r²SCAN gives Li5P3Ti (space group Imm2) a r2SCAN electronic dielectric constant of 7.35.
r²SCAN gives LuOCl (space group C2/m) a r2SCAN electronic dielectric constant of 3.23.